Computed values

Q: What does CCSD(T)//ωB97X-D3(BJ) give for the gas-phase dissociative ionization e⁻ + TaCl2(NH2) → TaCl(NH2) + Cl⁺ + 2 e⁻ (remark: not checked against measurements; a ground state's spin is unsure)?
A: The thermodynamic threshold energy at 0 K is 17.74 eV.

Task: estimate the ωB97M-V//ωB97X-D3(BJ) result for the gas-phase dissociative ionization e⁻ + Co(NMe2) → Co⁺ + NMe2 + 2 e⁻ (remark: not checked against measurements; a ground state's spin is unsure; spin-contaminated).
Answer: thermodynamic threshold energy at 0 K 9.67 eV

Q: What does PBE0-D3(BJ)//ωB97X-D3(BJ) give for the gas-phase dissociative electron attachment e⁻ + Rh(O)H → RhH⁻ + O (remark: not checked against measurements)?
A: The thermodynamic threshold energy at 0 K is 2.81 eV.

Task: estimate the B2GP-PLYP-D3(BJ)//ωB97X-D3(BJ) result for the reaction Zr(SH)2(g) + e⁻ → Zr(SH)(g) + SH⁺(g) + 2e⁻ (remark: not checked against measurements; a ground state's spin is unsure).
Answer: thermodynamic threshold energy at 0 K 14.49 eV

Q: What does B2GP-PLYP-D3(BJ)//ωB97X-D3(BJ) give for the gas-phase dissociative ionization e⁻ + Me2SO → CH3S(O)CH2 + H⁺ + 2 e⁻ (parent molecule: dimethyl sulfoxide) (remark: not checked against measurements)?
A: The thermodynamic threshold energy at 0 K is 17.82 eV.

Task: estimate the ωB97M-V//ωB97X-D3(BJ) result for the polar dissociation of an isolated PtCl2(CO) molecule to PtCl(CO)⁺ and Cl⁻ by electron impact (remark: not checked against measurements).
Answer: thermodynamic threshold energy at 0 K 8.71 eV

Task: estimate the r2SCAN-D4//ωB97X-D3(BJ) result for the gas-phase dissociative electron attachment e⁻ + Al(CH2SiMe3)Cl2 → AlCl2⁻ + CH2SiMe3 (remark: not checked against measurements).
Answer: thermodynamic threshold energy at 0 K 1.30 eV

Task: estimate the r2SCAN-D4//ωB97X-D3(BJ) result for ion-pair production in the gas phase (e + SiH3(SH) → SiH3⁺ + SH⁻ + e) (remark: not checked against measurements).
Answer: thermodynamic threshold energy at 0 K 9.69 eV

Task: estimate the PBE0-D3(BJ)//ωB97X-D3(BJ) result for the gas-phase dissociative ionization e⁻ + AlF3(NHMe2) → AlF2(NHMe2)⁺ + F + 2 e⁻ (remark: not checked against measurements).
Answer: thermodynamic threshold energy at 0 K 12.99 eV

Q: What does PBE0-D3(BJ)//ωB97X-D3(BJ) give for the gas-phase ion-pair formation e⁻ + PtBr3 → PtBr2⁺ + Br⁻ + e⁻ (remark: not checked against measurements; a ground state's spin is unsure)?
A: The thermodynamic threshold energy at 0 K is 8.39 eV.

Q: What does PBE0-D3(BJ)//ωB97X-D3(BJ) give for dissociative electron attachment to gas-phase WO2F2 yielding O⁻ and WOF2 (remark: not checked against measurements)?
A: The thermodynamic threshold energy at 0 K is 5.68 eV.

Q: What does CCSD(T)//ωB97X-D3(BJ) give for dissociative electron attachment to gas-phase MoF5Cl yielding Cl⁻ and MoF5 (remark: not checked against measurements; some of this molecule's thresholds have a large triples correction)?
A: The thermodynamic threshold energy at 0 K is -1.50 eV.